AuPdPtSn in F-43m by GGA-PBE → density of electronic states g(E) within roughly 0.2 eV on either side of the Fermi level 0.419 states/eV per atom, ⟨v_F⟩ 8.995 10⁵ m/s
B2 ZrRu in Pm-3m by SCAN → density of electronic states g(E) within roughly 0.2 eV on either side of the Fermi level 0.243 states/eV per atom, ⟨v_F⟩ 7.555 10⁵ m/s, G_Hill 94.36 GPa, aggregate Young's modulus Y (VRH) 244.0 GPa, single-crystal elastic constant C11 370.4 GPa, single-crystal elastic constant C12 109.2 GPa
C16 Zr2Ni in I4/mcm, -1.5% uniaxial strain along [100] by GGA-PBE → density of electronic states g(E) within roughly 0.2 eV on either side of the Fermi level 1.080 states/eV per atom, strain energy per atom 0.863 meV atom⁻¹, uniaxial tensile stress (negative in compression) -0.978 GPa
Cu2SnGeO6 in #146 by GGA-PBE → density of electronic states g(E) within roughly 0.2 eV on either side of the Fermi level 0.599 states/eV per atom, near-E_F spin polarization -99.90 %, maximum site-projected spin moment 0.645 μB
NbMo2CN2 in #156, +1.5% shear strain between [0001] and [11-20] by r²SCAN → density of electronic states g(E) within roughly 0.2 eV on either side of the Fermi level 0.320 states/eV per atom
Cr3Mn3Zn2C2 in #115 by GGA-PBE → density of electronic states g(E) within roughly 0.2 eV on either side of the Fermi level 0.846 states/eV per atom, near-E_F spin polarization 19.56 %, maximum site-projected spin moment 2.396 μB, total energy with respect to the P4mm-ordered phase -4.738 meV atom⁻¹
ZrNbCN in #123, -0.5% biaxial strain in the (001) plane by GGA-PBEsol → density of electronic states g(E) within roughly 0.2 eV on either side of the Fermi level 0.352 states/eV per atom, ⟨v_F⟩ 7.975 10⁵ m/s, strain energy per atom 1.307 meV atom⁻¹, mean biaxial stress (tension positive) -3.566 GPa
Bi2Te3-type In2Te3 in R-3m, -1.2% biaxial strain in the (0001) plane by r²SCAN+D3(BJ) → density of electronic states g(E) within roughly 0.2 eV on either side of the Fermi level 0.225 states/eV per atom
Hf2ZrNb2N5 in R3m, +3.6% uniaxial strain along [11-20], other dimensions held by GGA-PBEsol → density of electronic states g(E) within roughly 0.2 eV on either side of the Fermi level 0.346 states/eV per atom, strain energy per atom 20.23 meV atom⁻¹, uniaxial tensile stress (negative in compression) 15.84 GPa
Ni3InBi in #187 by GGA-PBE → density of electronic states g(E) within roughly 0.2 eV on either side of the Fermi level 0.657 states/eV per atom
HfReS2Se2 in #187, +3.6% biaxial strain in the (0001) plane by rev-vdW-DF2 → density of electronic states g(E) within roughly 0.2 eV on either side of the Fermi level 0.393 states/eV per atom, strain energy per atom 35.13 meV atom⁻¹, mean biaxial stress (tension positive) 7.122 GPa
Sb2InP3 in #187, on the lattice of Sb2GaP3 by TPSS → density of electronic states g(E) within roughly 0.2 eV on either side of the Fermi level 0.344 states/eV per atom